ωB97M-V/SMD//B3LYP-D4 run on cleavage of the In–As bond by HBr in water for the In(OH)₂(H₂O)-AsH₂ cluster model of InAs, 3 further explicit waters, etchant at 1 mol/L, its parts already together, a path on which the metal first binds the new group (remark: this method missed its lab check; includes the metal's uptake of water; the metal may hold too few waters) finished: Gibbs free energy of the product complex relative to the separated reactants at 25 °C = -15.7 kJ mol⁻¹
LC-ωPBE-D3(BJ)/SMD//B3LYP-D4 run on the aqueous cleavage of the Si-N bond of SiF2-NH in the ring SiF2NH(SiH2NH)2 (a cluster model of silicon nitride) by acid hydrolysis with H3O⁺, 3 further explicit waters, etchant at 1 mol/L, associative path (remark: this method missed its lab check) finished: Gibbs free energy of the product complex relative to the separated reactants at 25 °C = -56.1 kJ mol⁻¹
PBE0-D3(BJ)/SMD//B3LYP-D4 run on attack by the O atom of aqueous NH₂OH on HfO₂ (modeled by the Hf(OH)₃-OHf(OH)₃ cluster) with rupture of the Hf–O bond, 3 further explicit waters, etchant at 1 mol/L, a path on which the metal first binds the new group (remark: this method missed its lab check; includes the metal's uptake of water; the metal may hold too few waters; forms with a further bridge, which can be much lower, were left out) finished: Gibbs free energy of the product complex relative to the separated reactants at 25 °C = -49.4 kJ mol⁻¹
DLPNO-CCSD(T)/CBS//B3LYP-D4 plus ωB97M-V/SMD solvation run on the aqueous cleavage of the Si-Si bond of Si(OH)3-SiH3 (a cluster model of silicon) by water (helped by F⁻), 3 further explicit waters, etchant at 1 mol/L, associative path (remark: this method missed its lab check) finished: Gibbs free energy of the product complex relative to the separated reactants at 25 °C = -98.4 kJ mol⁻¹
ωB97M-V/SMD//B3LYP-D4 run on Sn–O bond cleavage in Sn(CH₃)(OH)₂-OSn(OH)₂CH₃ (tin-oxo photoresist cluster model) by NH₃ in aqueous solution, 3 further explicit waters, etchant at 1 mol/L, a path on which the metal first binds the new group (remark: this method missed its lab check; includes the metal's uptake of water; the metal may hold too few waters; forms with a further bridge, which can be much lower, were left out) finished: Gibbs free energy of the product complex relative to the separated reactants at 25 °C = -7.0 kJ mol⁻¹
LC-ωPBE-D3(BJ)/SMD//B3LYP-D4 run on the aqueous cleavage of the Si-Si bond of SiH(OH)2-SiH3 (a cluster model of silicon) by HF2⁻, 3 further explicit waters, etchant at 1 mol/L, associative path (remark: this method missed its lab check) finished: Gibbs free energy of the product complex relative to the separated reactants at 25 °C = -96.6 kJ mol⁻¹
ωB97M-V/SMD//B3LYP-D4 run on the aqueous cleavage of the Si-N bond of Si(NH2)F2-NHSiH3 (a cluster model of silicon nitride) by OH⁻, 3 further explicit waters, etchant at 1 mol/L, associative path (remark: this method missed its lab check) finished: Gibbs free energy of the product complex relative to the separated reactants at 25 °C = -65.7 kJ mol⁻¹
LC-ωPBE-D3(BJ)/SMD//B3LYP-D4 run on oxidation of the Ga–As bond in the GaAs cluster model Ga(OH)₂(H₂O)-AsH₂ by HO₂⁻ in water, 3 further explicit waters, etchant at 1 mol/L, multistep oxidation (remark: this method missed its lab check; includes the metal's uptake of water; the metal may hold too few waters) finished: Gibbs free energy of the product complex relative to the separated reactants at 25 °C = -357.3 kJ mol⁻¹